According to LAK on r²SCAN geometries, a Zn atom (bonded to 4 O and 1 H; to 5 O without the defect; 1.80 Å from the defect) at interstitial H (charge -1; as H on metal; nearest metals Zn at 1.7 Å, Zn at 1.8 Å, Zn at 2.9 Å, Zn at 3.0 Å and Ga at 3.1 Å) in amorphous Ga-Zn mixed oxide with a molar Ga-to-Zn ratio of 1:5 (remark: such values missed their lab check; a learned potential made the glass; usually not the lowest form at this charge) has a QCC C_Q for Zn-67 of -22.4 MHz.
At the r²SCAN level, one impact of a neutral 5 eV F atom on (100)-oriented Si slab with a 2×1 reconstruction and every dimer atom singly terminated by F (incident along the surface normal, on a trajectory passing 1.31 Å from the Si atom 2.5 Å below the top and 0.63 Å from the Si atom 3.9 Å below the top, substrate at 0 K) (remark: not checked against measurements; one trajectory, not a mean) shows a lasting energy change of the relaxed slab holding the F and whatever left it, at rest, relative to the untouched slab and the free projectile of -2.13 eV.
According to r²SCAN+rVV10, the etch step (*Ge)2GeF2 + HCl(g) → (*Ge)GeClF2 + *GeH (HCl breaking the Ge-Ge back bond; once the site has reacted with 1 HF) on hydrogen-terminated germanium (111) with one Ge-H bond per top-layer atom (1.25 nm² slab model) (remark: this method missed its lab check on barriers) has an activation energy from the adsorbed state of 1.60 eV, an E_TS (relative to separated reactants) of 1.28 eV and an E_a,rev of 1.46 eV.
At the B3LYP-D4/C-PCM level, the intermediate in the aqueous oxidation of the Si-H bond of Si(SiH3)(OH)2-H (a cluster model of silicon) by peracetic acid (3 further explicit waters, etchant at 1 mol/L, multistep oxidation; at this point: adduct) shows a length of the Si–H bond to the leaving group of 1.488 angstrom.
At the optB88-vdW//rev-vdW-DF2 level, Rh(C2H4)2Cp adsorbed on Rh(211) precovered with 7.9 NH per nm² (1.78 nm² cell) (remark: the same calculation in rev-vdW-DF2 missed its lab check on clean surfaces) shows a formation energy (against Rh(C2H4)2Cp(g)) of -1.04 eV.
According to HSE06, a complex of a vacant Si site and Hf-site Ti in tetragonal HfSiO₄ (I4₁/amd) (charge -1, spin 1/2, about C2v symmetry, nucleus: Si with 4 O at 1.62 to 1.64 Å, 4.28 Å from the atom with the most spin, mean of 2 alike) (remark: the isotropic part lacks core polarization) has a smallest-magnitude principal value of the ²⁹Si hyperfine tensor of 0.37 MHz, a ²⁹Si A-tensor principal component of second-largest magnitude of 0.74 MHz and a largest-magnitude principal value of the ²⁹Si hyperfine tensor of 0.78 MHz.
According to r²SCAN+rVV10, a 3-atom Mn cluster on the clean TiSi₂ (C54) (001) surface (most stable cluster geometry obtained, surface reaction not included) (remark: this method missed its lab check; rests on an intact structure that is metastable against reacting with the surface; the thin slab distorts; the surface is metastable, as it has a lower form) has a −E_form per atom of the adsorbed cluster, relative to isolated adatoms (positive = stable) of 0.50 eV, a detachment energy of one atom to an isolated adatom of 0.77 eV and a binding energy per atom relative to free atoms (positive = bound) of 2.99 eV.
According to r²SCAN, a Zn atom (bonded to 4 O; 3.13 Å from the defect) at an O vacancy holding one H (charge -1; as H on metal; the missing O was bonded to 1 In and 3 Zn; nearest metals In at 1.6 Å, Zn at 2.0 Å, Zn at 2.0 Å, Zn at 2.2 Å and Zn at 3.1 Å) in amorphous indium gallium zinc oxide with an atomic ratio of In:Ga:Zn = 2:1:3 (remark: such values missed their lab check; a learned potential made the glass; it may ionize in a larger cell; metals trap two of the electrons, and in HSE06 such forms are almost never as stable as charge +1) has a QCC C_Q for Zn-67 of 17.8 MHz and an EFG asymmetry parameter η of 0.27.
According to PBEsol ΔSCF on r²SCAN+rVV10 geometries, a surface Zr atom (bonded to 6 O, and to C of the adsorbate; 0.9 Å below the adsorbate-free surface's top heavy atom) beside intact adsorbed ZnEt2 on bare monoclinic ZrO2(-111) (coverage 0.75 per nm²) (remark: its lab check passed, but had no case like this; its calibration, in a metal, may not carry over; less sure for a transition metal in a compound) has a BE(Zr 3d5/2) relative to E_vac of the surface prior to adsorption (single-line experimental calibration) of 186.38 eV.
According to harmonic transition-state theory on optB88-vdW//rev-vdW-DF2, the reaction Si2H6* → SiH3SiH2* + H* on Si-terminated tetragonal MoSi2(112) precovered with 3.6 (Cp) per nm² (1.65 nm² cell) (remark: the same calculation in rev-vdW-DF2 missed its lab check on clean surfaces' barriers; the layer rearranges into a higher form than its reference, and a lower one may exist; the search may have missed a lower arrangement of the layer) has a log10(k_1/s⁻¹), forward step, T = 200 °C of -0.5, a log10(k_1/s⁻¹), forward step, T = 300 °C of 1.5, a log10(k_1/s⁻¹), forward step, T = 400 °C of 2.9, a 300 °C reverse rate constant per site at unit coverages, log10(k/s⁻¹) of 4.5 and a log10 of the unblocked reaction probability per gas-surface encounter at 300 °C (no blocking by the layer) of -10.2.
According to RPBE//r²SCAN+rVV10, the reaction O-H* + O-InEt2* → (O)2InEt* + C2H6 (later ligand exchange; following O-H* + InEt3 → O-InEt2* + C2H6; the grafted In is bonded to one O and one OH of the surface) on amorphous SiO₂ surface with 4.1 OH groups per square nanometer (lateral cell size 1.45 nm²) (remark: r2SCAN+rVV10 missed its lab check on barriers; one patch of a glass that a learned potential made) has an activation energy of 1.25 eV and a ΔE‡_rev (adsorbed products → TS) of 1.53 eV.
According to r²SCAN ΔSCF on r²SCAN+rVV10 geometries, a W atom (in F4W; bonded to 4 F, and to Ta of the surface) of reacted WF6 (split into F4W (on Ta) and 2 × F (on Ta)) on Ta(110) (clean surface) (adsorbed at an areal density of 0.81/nm²) (remark: its lab check passed, but had no case like this; its calibration, in a metal, may not carry over; other products may be lower; less sure for a transition metal in a compound) has a W 4f7/2 binding energy (referenced to the Fermi level, calibrated to one measured line) of 32.37 eV.